formula	symmetry	method	average distance between Ru and its 6 nearest neighbours [Å]
Li2Sc2TiRu3O12	P1	r2SCAN	1.991
Li2Sc2Ti3RuO12	P1	r2SCAN	1.989